## amorphous SiO2 with 4.1 OH per nm², reaction [C4H9O3P]H* + HfCp2Me2 → [C4H9O3P]Hf(C5H5)2Me* + CH4 (HfCp2Me2 = bis(cyclopentadienyl)dimethylhafnium) at a full inhibitor layer of butylphosphonic acid (bound by BuPO3H2 + OH* → PC4H10O3* + H2O; 3.4 per nm²), 1.45 nm² cell
HSE06-D3(BJ)//r²SCAN+rVV10 results
remark: not checked against measurements; one patch of a glass that a learned potential made; the slab has a lower form
transition-state energy (relative to the separated reactants): -0.12 eV
activation barrier (from the adsorbed state): 0.74 eV
reaction energy (from the separated reactants to the adsorbed products): -1.97 eV
reaction energy (from the separated reactants to the separated products): -2.13 eV

## clean W(110) surface, reaction Mo(MeCp)(CO)2(NO) → Mo(MeCp)(CO)(NO)* + CO* (Mo(MeCp)(CO)2(NO) = dicarbonyl(methylcyclopentadienyl)(nitrosyl)molybdenum) at a full inhibitor layer of (dimethylamino)trimethylsilane (bound by SiMe3(NMe2) → SiC5H14N* + ½ H2; 2.0 per nm²), 1.48 nm² of surface per supercell
rev-vdW-DF2//r²SCAN+rVV10 results
remark: not checked against measurements; from a constrained structure, not a true saddle; the inhibitors move aside, over an unknown barrier; the top may be a constrained point on the way into the layer
transition-state energy (relative to the separated reactants): 0.19 eV
shift of the transition-state energy by the inhibitor (inhibited less uninhibited surface, each at its best site): 5.98 eV

## amorphous Al<sub>2</sub>O<sub>3</sub> with 7.2 OH/nm², reaction Hf(OtBu)4 → Hf(OtBu)3* + OtBu* (Hf(OtBu)4 = tetrakis(tert-butoxo)hafnium), 2.22 nm² of surface per supercell
rev-vdW-DF2//r²SCAN+rVV10 results
remark: r2SCAN+rVV10 missed its lab check on barriers; one patch of a glass that a learned potential made; the saddle may be that of another motion; the slab has a lower form
transition-state energy (relative to the separated reactants): -0.83 eV

## amorphous TiO<sub>2</sub> with 4.1 OH/nm², reaction [C4H10O3P]* + Ru(tmm)(CO)3 → [C4H10O3P]Ru(tmm)(CO)2* + CO (Ru(tmm)(CO)3 = tricarbonyl(trimethylenemethane)ruthenium) at a full inhibitor layer of butylphosphonic acid (bound by BuPO3H2 + OH* → PC4H10O3* + H2O; 3.4 per nm²), less one molecule per cell,, 1.46 nm² of surface per supercell
optB88-vdW//r²SCAN+rVV10 results
remark: not checked against measurements; a lower path may exist; a spectator ligand has slipped on or left its metal; from a constrained structure, not a true saddle; one patch of a glass that a learned potential made; the constraint may raise the top; the reference layer relaxed to a lower form; the true top may be higher
transition-state energy (relative to the separated reactants): 1.10 eV
activation barrier (from the adsorbed state): 1.80 eV

## bare Cu(111), reaction HfCl4 → HfCl3* + Cl* at a full inhibitor layer of acetylacetone (enol) (bound by Hacac → C5H7O2* + ½ H2; 2.7 per nm²), less one molecule per cell,, 1.48 nm² cell
optB88-vdW//r²SCAN+rVV10 results
remark: not checked against measurements
transition-state energy (relative to the separated reactants): -1.00 eV
shift of the transition-state energy by the inhibitor (inhibited less uninhibited surface, each at its best site): -0.29 eV
reaction energy (from the separated reactants to the adsorbed products): -1.07 eV

## amorphous Si3N4 with 4.3 NH2 and 4.3 NH per nm², reaction [C5H9O2]* + HfCp(NMe2)3 → NMe2* + [C5H9O2]Hf(C5H5)(NMe2)2 (HfCp(NMe2)3 = (cyclopentadienyl)tris(dimethylamido)hafnium) at a full inhibitor layer of pivalic acid (bound by tBuCOOH + NH2* → C5H9O2* + NH3; 3.4 per nm²), 1.16 nm² cell
HSE06-D3(BJ)//r²SCAN+rVV10 results
remark: not checked against measurements; from a constrained structure, not a true saddle; its edge-sharing tetrahedra may be unusually reactive; one patch of a glass that a learned potential made; other bonds change too; the slab has a lower form
transition-state energy (relative to the separated reactants): 6.24 eV
activation barrier (from the adsorbed state): 6.99 eV

## amorphous HfO<sub>2</sub> with 6.7 OH/nm², reaction WF6 → WF5* + F*, 1.19 nm² of surface per supercell
optB88-vdW//r²SCAN+rVV10 results
remark: r2SCAN+rVV10 missed its lab check on barriers; a higher saddle may lie on the way; one patch of a glass that a learned potential made; other bonds change too
transition-state energy (relative to the separated reactants): -1.48 eV

## Cu<sub>2</sub>O(100) surface bearing 5.6 bridging OH groups per nm², representing the native oxide of copper, reaction O-[C4H12NSi]* + Ru(EtCp)2 → O-Ru(EtCp)* + [C4H12NSi]EtCp (Ru(EtCp)2 = bis(ethylcyclopentadienyl)ruthenium) at a full inhibitor layer of bis(dimethylamino)dimethylsilane (bound by SiMe2(NMe2)2 + H* → SiC4H12N* + C2H7N; 1.4 per nm²), 1.43 nm² of surface per supercell
HSE06-D3(BJ)//r²SCAN+rVV10 results
remark: not checked against measurements; from a constrained structure, not a true saddle
transition-state energy (relative to the separated reactants): 3.97 eV
activation barrier (from the adsorbed state): 4.90 eV

## clean Ru(0001) surface, reaction [C4H9S]* + Hf(NEtMe)4 → NEtMe* + [C4H9S]Hf(NEtMe)3 (Hf(NEtMe)4 = tetrakis(ethylmethylamido)hafnium) at a full inhibitor layer of butanethiol (bound by BuSH → C4H9S* + ½ H2; 5.7 per nm²), less one molecule per cell,, 1.57 nm² of surface per supercell
optB88-vdW//r²SCAN+rVV10 results
remark: not checked against measurements; from a constrained structure, not a true saddle
transition-state energy (relative to the separated reactants): 4.72 eV
activation barrier (from the adsorbed state): 5.73 eV

## Si<sub>4</sub>O<sub>5</sub>N<sub>2</sub> with an amorphous structure, reaction Si-O + H2O → Si-OH + H-O of one molecule with one Si-O bond, for one 1.65 Å Si–O bond selected for low transition-state energy, attacked Si coordinated by 2 O and 2 N, leaving O by 2 Si, Si–O–Si angle 91°
r²SCAN on r²SCAN+rVV10 geometries results
remark: barely checked against measurements; a learned potential made the glass; probably about 0.2 eV too low, to judge by coupled cluster on molecules; the highest of 2 saddles
transition-state energy (relative to the free gas and the empty glass): 0.17 eV
activation barrier (from the molecule's lowest state beside the bond): 0.25 eV

## clean Mo(110) surface, reaction Ru(EtCp)2 → Ru(EtCp)* + EtCp* (Ru(EtCp)2 = bis(ethylcyclopentadienyl)ruthenium) at a full inhibitor layer of 3-hexyne (bound by hexyne → C6H9* + ½ H2; 3.3 per nm²), less one molecule per cell,, 1.54 nm² of surface per supercell
r²SCAN+rVV10 results
remark: not checked against measurements; from a constrained structure, not a true saddle; the inhibitors move aside, over an unknown barrier
transition-state energy (relative to the separated reactants): 0.95 eV
activation barrier (from the adsorbed state): 1.67 eV
shift of the transition-state energy by the inhibitor (inhibited less uninhibited surface, each at its best site): 3.43 eV

## fluorinated silica glass (SiOF) at 7 at.% F (simulated as Si<sub>36</sub>F<sub>8</sub>O<sub>68</sub>), reaction Si-O + HCl → Si-Cl + H-O of one molecule with one Si-O bond, at one 1.59 Å bond picked as typical, with the attacked Si bonded to 1 F and 3 O, and the leaving O to 2 Si at an angle of 153° to the bond
r²SCAN+rVV10 results
remark: barely checked against measurements; the glass is a bond-switching model; probably about 0.2 eV too low, to judge by coupled cluster on molecules; the attacked bond doesn't fully break
transition-state energy (relative to the free gas and the empty glass): 1.69 eV
activation barrier (from the molecule's lowest state beside the bond): 2.01 eV

## clean Si(001)-2×1 with rebonded SB steps, reaction Si2H6(g) → Si2H5* + H* (dissociative adsorption) at two neighbouring rebonded atoms at a step's foot (bare Si and bare Si), 4.73 nm² cell
RPBE//r²SCAN+rVV10 results
remark: r2SCAN+rVV10 missed its lab check on barriers; the steps were kept buckled, though a level form with spins is lower in some methods
transition-state energy (relative to the separated reactants): 0.23 eV

## Hf<sub>2</sub>Si<sub>2</sub>O<sub>5</sub>N<sub>2</sub> with an amorphous structure, reaction Si-N + NH3 → Si-NH2 + H-N of one molecule with one Si-N bond, 3-bond average, typical sites
r²SCAN+rVV10 results
remark: barely checked against measurements; a learned potential made the glass; probably about 0.2 eV too low, to judge by coupled cluster on molecules; the search is unsure in glasses with a metal; at some sites the attacked bond doesn't fully break; at some sites a higher saddle may lie on the way
transition-state energy (relative to the free gas and the empty glass): 2.12 eV

## amorphous HfAl2O5, reaction Hf-O + H2O → Hf-OH + H-O of one molecule with one Hf-O bond, at one 2.07 Å bond picked for a low transition state, with the attacked Hf bonded to 7 O, and the leaving O to 2 Al and 1 Hf at angles of 103° and 104° to the bond
r²SCAN on r²SCAN+rVV10 geometries results
remark: barely checked against measurements; a learned potential made the glass; other bonds change too; probably about 0.2 eV too low, to judge by coupled cluster on molecules; the search is unsure in glasses with a metal; the attacked bond doesn't fully break; includes a lasting rearrangement of the glass
transition-state energy (relative to the free gas and the empty glass): 0.24 eV

## native cobalt oxide, modelled as wurtzite CoO(0001) with 5.7 bridging OH/nm², reaction [C2H3O2]* + MoO2Cl2 → Cl* + [C2H3O2]MoO2Cl* at a full inhibitor layer of acetic acid (bound by AcOH + OH* → C2H3O2* + H2O; 5.7 per nm²), less one molecule per cell,, 1.40 nm² of surface per supercell
HSE06-D3(BJ)//r²SCAN+rVV10 results
remark: not checked against measurements; from a constrained structure, not a true saddle
transition-state energy (relative to the separated reactants): -0.58 eV
activation barrier (from the adsorbed state): 1.19 eV

## bare C54-TiSi2(001), reaction RuO4 → Ru* + O* + O* + O* + O* (in which further bonds part too), 1.57 nm² cell
r²SCAN+rVV10 results
remark: this method missed its lab check on barriers; a higher saddle may lie on the way; a lower path may exist; other bonds change too; the slab has a lower form
transition-state energy (relative to the separated reactants): -11.02 eV
largest barrier from a minimum on the path itself: 0.11 eV

## hydrogenated amorphous silicon carbon nitride (SiCN:H) with 39 at.% H (model composition Si<sub>36</sub>N<sub>22</sub>C<sub>28</sub>H<sub>54</sub>), reaction Si-C + CH3OH → Si-OCH3 + H-C of one molecule with one Si-C bond, lowest obtained in a survey of bonds of the same type
PBE0-D3(BJ) on r²SCAN+rVV10 geometries results
remark: barely checked against measurements; the glass is a bond-switching model; probably about 0.2 eV too low, to judge by coupled cluster on molecules
transition-state energy (relative to the free gas and the empty glass): 0.40 eV

## amorphous Sc2O3, reaction Sc-O + H2O → Sc-OH + H-O of one molecule with one Sc-O bond, at one 2.02 Å bond picked for a low transition state, with the attacked Sc bonded to 6 O, and the leaving O to 3 Sc at angles of 98° and 123° to the bond
PBE0-D3(BJ) on r²SCAN+rVV10 geometries results
remark: barely checked against measurements; a learned potential made the glass; other bonds change too; probably about 0.2 eV too low, to judge by coupled cluster on molecules; the search is unsure in glasses with a metal; the attacked bond doesn't fully break
transition-state energy (relative to the free gas and the empty glass): -0.10 eV
activation barrier (from the molecule's lowest state beside the bond): 0.01 eV

## bare TiN(100), reaction [C2H3O2]* + Ru(EtCp)(dmpd) → dmpd* + [C2H3O2]Ru(EtCp)* (Ru(EtCp)(dmpd) = (2,4-dimethylpentadienyl)(ethylcyclopentadienyl)ruthenium) at a full inhibitor layer of acetic acid (bound by AcOH → C2H3O2* + ½ H2; 5.6 per nm²), 1.78 nm² cell
optB88-vdW//r²SCAN+rVV10 results
remark: not checked against measurements; from a constrained structure, not a true saddle
transition-state energy (relative to the separated reactants): 4.91 eV

## hydroxylated monoclinic ZrO2(-111), with 4.5 bridging OH per nm², reaction Hf(NMe2)4 → Hf(NMe2)3* + NMe2* (Hf(NMe2)4 = tetrakis(dimethylamido)hafnium), 1.33 nm² cell
optB88-vdW//r²SCAN+rVV10 results
remark: r2SCAN+rVV10 missed its lab check on barriers
transition-state energy (relative to the separated reactants): -1.55 eV